MACE-MPA-0 (machine-learned potential) run on BAlSb₂ [P4̄m2, #115], +1.2% axial strain in the [110] direction finished: lowest optical phonon frequency at Γ (imaginary shown as negative) = 80.70 cm-1
DFT (PBE) run on Li₂HOI [Pnma, #62], shear strain of +3.6% between the [100] and [010] directions finished: lowest optical phonon frequency at Γ (imaginary shown as negative) = 30.38 cm-1, mean high-frequency relative permittivity = 2.767, polarization-averaged long-wavelength refractive index = 1.663
DFT-LDA run on defect chalcopyrite ZnIn₂Te₄ finished: lowest optical phonon frequency at Γ (imaginary shown as negative) = 50.14 cm-1
SevenNet-l3i5 (machine-learned potential) run on TiMoN₂ [P6₃/mmc, #194], pressurized to 12 GPa finished: lowest optical phonon frequency at Γ (imaginary shown as negative) = 54.84 cm-1
PET-MAD-S 1.6 (machine-learned potential) run on ZrV₃C₄ [R3̄m, #166] finished: lowest optical phonon frequency at Γ (imaginary shown as negative) = 141.9 cm-1
PET-OMat-S (machine-learned potential) run on Pd₂AgRu [Fm3̄m, #225] finished: lowest optical phonon frequency at Γ (imaginary shown as negative) = 123.2 cm-1
DFT (PBE) run on Mg₂Bi [P6/mmm, #191] finished: lowest optical phonon frequency at Γ (imaginary shown as negative) = -100.9 cm-1
optB88-vdW run on ZnSnP₂ [P4̄m2, #115] finished: lowest optical phonon frequency at Γ (imaginary shown as negative) = 84.22 cm-1
DFT (PBE) run on Ge2SSe [R-3m], at 2 GPa finished: lowest optical phonon frequency at Γ (imaginary shown as negative) = -87.93 cm-1
GFN1-xTB (tight binding) run on Al₄PAs₃ [R3m, #160] finished: lowest optical phonon frequency at Γ (imaginary shown as negative) = 39.85 cm-1
MACE-MPA-0 (machine-learned potential) run on IrCo₃Si₄ [R3, #146], ε_biax = -2% in the (0001) plane finished: lowest optical phonon frequency at Γ (imaginary shown as negative) = 135.8 cm-1
DFT (PBE) run on Au₂NaClBr₂ [P3m1, #156], pressurized to 0.5 GPa finished: lowest optical phonon frequency at Γ (imaginary shown as negative) = -79.11 cm-1
PBE+D3(BJ) run on 1T-PtS₂, same cell size and shape as PtSe₂ finished: lowest optical phonon frequency at Γ (imaginary shown as negative) = 251.0 cm-1
r2SCAN meta-GGA run on inverse perovskite Ca₃SnO, ε_biax = +1.5% in the (001) plane finished: lowest optical phonon frequency at Γ (imaginary shown as negative) = 109.3 cm-1
DFT (PBE) run on rutile HfO₂ [P4₂/mnm, #136], ε_biax = -1.5% in the (001) plane finished: lowest optical phonon frequency at Γ (imaginary shown as negative) = 94.49 cm-1
PET-OMat-S (machine-learned potential) run on Zr₂Rh [I4/mcm, #140], ε_biax = -2.25% in the (001) plane finished: lowest optical phonon frequency at Γ (imaginary shown as negative) = 77.35 cm-1
DFT (PBE) run on Sc₅InN₆ [P2/m, #10] finished: lowest optical phonon frequency at Γ (imaginary shown as negative) = 119.8 cm-1
DFT (PBE) run on LaPb₂TaO₆ [Amm2, #38] finished: lowest optical phonon frequency at Γ (imaginary shown as negative) = 32.54 cm-1
DFT (PBE) run on GaAl₂P₃ [Imm2, #44], same cell size and shape as GaAl₂As₃ finished: lowest optical phonon frequency at Γ (imaginary shown as negative) = 118.8 cm-1
PET-OMAD-S (machine-learned potential) run on NiAl₇ [I4/mmm, #139], ε_biax = +2.4% in the (001) plane finished: lowest optical phonon frequency at Γ (imaginary shown as negative) = 52.77 cm-1
Tersoff (force field) run on wurtzite ZnO, -0.5% axial strain in the [112̄0] direction finished: lowest optical phonon frequency at Γ (imaginary shown as negative) = 108.1 cm-1
MACE-MPA-0 (machine-learned potential) run on Ag₂AlBZrO₆ [R3m, #160] finished: lowest optical phonon frequency at Γ (imaginary shown as negative) = -197.2 cm-1
GFN1-xTB (tight binding) run on hexagonal-diamond Ge [P6₃/mmc, #194], (101̄0) in-plane biaxial strain of -2.4%, no out-of-plane cell relaxation finished: lowest optical phonon frequency at Γ (imaginary shown as negative) = 40.10 cm-1
DFT (PBE) run on 2H delafossite CuGaO₂, ε_biax = +2% in the (0001) plane finished: lowest optical phonon frequency at Γ (imaginary shown as negative) = 45.01 cm-1, mean high-frequency relative permittivity = 5.738, polarization-averaged long-wavelength refractive index = 2.395
SevenNet-0 (machine-learned potential) run on Sc₇AlN₈ [C2/m, #12] finished: lowest optical phonon frequency at Γ (imaginary shown as negative) = 131.2 cm-1
GFN1-xTB (tight binding) run on B₇N₂P₃As₂ [Imm2, #44] finished: lowest optical phonon frequency at Γ (imaginary shown as negative) = 104.6 cm-1
MACE-MPA-0 (machine-learned potential) run on Ge2TiO6 [I4/mmm] finished: lowest optical phonon frequency at Γ (imaginary shown as negative) = -157.1 cm-1
PET-OMat-S (machine-learned potential) run on Sc3V3Bi2 [Amm2] finished: lowest optical phonon frequency at Γ (imaginary shown as negative) = 35.49 cm-1
r2SCAN meta-GGA run on Heusler VMn₂Al [Fm3̄m, #225] (remark: doubtful) finished: lowest optical phonon frequency at Γ (imaginary shown as negative) = 187.9 cm-1
PET-OMAD-S (machine-learned potential) run on BaSrZr₂S₆ [P6̄m2, #187] finished: lowest optical phonon frequency at Γ (imaginary shown as negative) = -98.82 cm-1
EAM (force field) run on Co2Cu [I4/mcm] finished: lowest optical phonon frequency at Γ (imaginary shown as negative) = -70.52 cm-1
MEAM (force field) run on MnFe₂CoNi₈ [Pmm2, #25] finished: lowest optical phonon frequency at Γ (imaginary shown as negative) = 101.8 cm-1